Simulation summary

Crystal	Space group	Case	Theory	Remark	Result
zinc-blende GaP	-	Mn_i migration, doubly positive, unpaired electrons: 5	HSE06 hybrid DFT	-	migration energy barrier for 3D percolation 0.97 eV
orthorhombic MgTe2O5	Pbcn	Sb-on-Te substitution, growth conditions giving the lowest defect formation energy	r2SCAN with HSE06 band edges	further charges may be stable	ΔHf (EF = E_VBM + Eg/2) 0.61 eV
orthorhombic Rb2Pd3Se4	Fddd	F-on-Se substitution	HSE06 hybrid DFT	-	trap level Et − Ev (+/0) 0.79 eV; donor ionization energy (+/0) 0.84 eV; acceptor ionization energy (0/-) 1.57 eV; trap depth Ec − Et (0/-) 0.06 eV
GaAs	-	Zn migration by the interstitial mechanism, zinc-blende, charge 0	RPA+ on HSE06's orbitals	The program warned of gap_may_close	migration energy barrier for 3D percolation 1.27 eV
Ba2Mn3As2O2	I4/mmm	(112) surface, ending in half a plane of Mn over Ba	r2SCAN meta-GGA	-	specific surface energy 1.04 J/m^2
Ag2CdGeTeSe3	Cm	Sr on Ag's site, in the growth that favours it most	r2SCAN+rVV10 with HSE06 band edges	-	formation energy at the VBM for charge state +1 1.03 eV; formation energy at the VBM for charge state 0 1.72 eV; formation energy at the VBM for charge state -1 3.11 eV
BaThBr6	Pmma	Tb on Th's site, in the growth that favours it most	r2SCAN+rVV10 with HSE06 band edges	further charges may be stable	formation energy at the VBM for charge state 0 1.61 eV; formation energy at the VBM for charge state -1 2.58 eV
monoclinic Cu2In2Se3S	C2	H in an interstitial position, growth conditions giving the lowest defect formation energy	r2SCAN with HSE06 band edges	-	formation energy at the VBM for charge state +1 0.95 eV; formation energy at the VBM for charge state 0 1.83 eV; formation energy at the VBM for charge state -1 2.89 eV
tetragonal BeCN2	I-4m2	P-on-N substitution	HSE06 hybrid DFT	-	trap level Et − Ev (2+/+) 0.79 eV; trap depth Ec − Et (2+/+) 4.22 eV; trap level Et − Ev (+/0) 0.98 eV; donor ionization energy (+/0) 4.03 eV; trap level Et − Ev (0/2-) 3.37 eV; trap depth Ec − Et (0/2-) 1.64 eV
monoclinic HfO2	-	migration of the Hf vacancy, net charge -4	HSE06 hybrid DFT	not checked against measurements	activation energy for one hop over the second-shortest distance (3.42 Å) 3.15 eV
orthorhombic RbVO(PO4)	P212121	(001)-oriented surface, outermost layer O, subsurface 2 O	r2SCAN+U	-	specific surface energy 0.73 J/m^2
β-Ga2O3	C2/m	C-on-O substitution adjacent to a Be-on-Ga substitution	HSE06 hybrid DFT	the host may rearrange around C_O(+2)	pairing energy for (Be_Ga–C_O)^{+} formed from Be_Ga^{-} + C_O^{2+} (energy released on pairing) 1.08 eV
In0.5Ga1.5O3	R-3c	random alloy	r2SCAN meta-GGA	-	energy of mixing 35.1 meV atom⁻¹; regular-solution interaction parameter 0.468 eV per shared site; density 6.70 g/cm^3; departure of the cell volume from Vegard's law (positive if larger) 0.4 %
baddeleyite (ZrO2)	-	Ca-on-Zr substitution adjacent to a C-on-O substitution	PBE0	the host may rearrange around C_O–Ca_Zr(+2)	trap level Et − Ev (4+/2+) 3.19 eV
NaCl-type YbS(110)	-	outermost layer a half-occupied layer of YbS, subsurface YbS	r2SCAN meta-GGA	-	electron work function 2.37 eV
Zr5Te6	P-3m1	neutral Te vacancy, site 6i at 0.11 0.89 0.29, Te-rich	r2SCAN+rVV10	-	E_form 3.91 eV